Compound	Space group	Functional	Result
AlZnPd₂	Fm3̄m	r2SCAN	interband ε2 (0.5 eV) 8.2; interband ε2 (0.75 eV) 3.0; interband ε2 (1 eV) 1.8; interband ε2 (1.25 eV) 1.3; interband ε2 (1.5 eV) 1.1; interband ε2 (2 eV) 2.5
ScFe3Ge2	P6/mmm	r2SCAN	interband ε2 (3 eV) 12; interband ε2 (5 eV) 9.7
Y6Pt2Se3S	C2/m	r2SCAN	interband ε2 (3 eV) 4.1; interband ε2 (5 eV) 6.8
GaRu₃Ge₂	P4/mmm	r2SCAN	interband ε2 (0.5 eV) 26; interband ε2 (0.75 eV) 8.9; interband ε2 (1 eV) 4.7; interband ε2 (1.25 eV) 7.3; interband ε2 (1.5 eV) 8.8; interband ε2 (2 eV) 12
Al₃CuLa₄	P4/mmm	r2SCAN	interband ε2 (0.5 eV) 35; interband ε2 (0.75 eV) 36; interband ε2 (1 eV) 39; interband ε2 (1.25 eV) 32; interband ε2 (1.5 eV) 30; interband ε2 (2 eV) 26
Cr₄NbTa	F4̄3m	r2SCAN	interband ε2 (0.5 eV) 54; interband ε2 (0.75 eV) 31; interband ε2 (1 eV) 25; interband ε2 (1.25 eV) 32; interband ε2 (1.5 eV) 36; interband ε2 (2 eV) 48
Fe₂TaB₂	I4/mmm	r2SCAN	interband ε2 (3 eV) 15; interband ε2 (5 eV) 10
GaAu₂BaGe	I4̄m2	r2SCAN	interband ε2 (3 eV) 6.3; interband ε2 (5 eV) 5.7
Hf₂Se₃	C2/m	r2SCAN	interband ε2 (3 eV) 5.2; interband ε2 (5 eV) 9.1
SnCaGe	Cmcm	r2SCAN	interband ε2 (0.5 eV) 50; interband ε2 (0.75 eV) 41; interband ε2 (1 eV) 29; interband ε2 (1.25 eV) 25; interband ε2 (1.5 eV) 24; interband ε2 (2 eV) 16
Sn₃IrCa	I4mm	r2SCAN	interband ε2 (3 eV) 13; interband ε2 (5 eV) 8.5
ZnIrTi₄	P4/mmm	r2SCAN	interband ε2 (3 eV) 14; interband ε2 (5 eV) 9.2
Ni₁₃Lu₄C₄	Cmmm	r2SCAN	interband ε2 (0.5 eV) 72; interband ε2 (0.75 eV) 51; interband ε2 (1 eV) 35; interband ε2 (1.25 eV) 27; interband ε2 (1.5 eV) 23; interband ε2 (2 eV) 19
MgCoAl3	Pnma	r2SCAN	interband ε2 (3 eV) 17; interband ε2 (5 eV) 6.4
SrAgGa3	Cmcm	r2SCAN	interband ε2 (0.5 eV) 43; interband ε2 (0.75 eV) 39; interband ε2 (1 eV) 45; interband ε2 (1.25 eV) 31; interband ε2 (1.5 eV) 25; interband ε2 (2 eV) 16
TiAsS	Immm	r2SCAN	interband ε2 (0.5 eV) 33; interband ε2 (0.75 eV) 15; interband ε2 (1 eV) 12; interband ε2 (1.25 eV) 15; interband ε2 (1.5 eV) 18; interband ε2 (2 eV) 25
TiLaSi₃	P6₃/mmc	r2SCAN	interband ε2 (0.5 eV) 33; interband ε2 (0.75 eV) 26; interband ε2 (1 eV) 39; interband ε2 (1.25 eV) 25; interband ε2 (1.5 eV) 19; interband ε2 (2 eV) 17
β-ZnNi	Pm3̄m	r2SCAN	interband ε2 (0.5 eV) 24; interband ε2 (0.75 eV) 20; interband ε2 (1 eV) 17; interband ε2 (1.25 eV) 19; interband ε2 (1.5 eV) 18; interband ε2 (2 eV) 14
Sn₂In₆Zn	C2/m	r2SCAN	interband ε2 (3 eV) 5.4; interband ε2 (5 eV) 1.1
AlCuPdZr	P6̄m2	r2SCAN	interband ε2 (0.5 eV) 52; interband ε2 (0.75 eV) 44; interband ε2 (1 eV) 23; interband ε2 (1.25 eV) 15; interband ε2 (1.5 eV) 15; interband ε2 (2 eV) 18
BiAs	R3m	r2SCAN+rVV10	interband ε2 (3 eV) 16; interband ε2 (5 eV) 3.8
Sn₂PtZr₆	P6̄2m	r2SCAN	interband ε2 (3 eV) 13; interband ε2 (5 eV) 8.9
GaPd₄La₂Si₃	P4̄m2	r2SCAN	interband ε2 (3 eV) 6.9; interband ε2 (5 eV) 7.2
IrRu₂Zr₃	P4/mmm	r2SCAN	interband ε2 (3 eV) 17; interband ε2 (5 eV) 14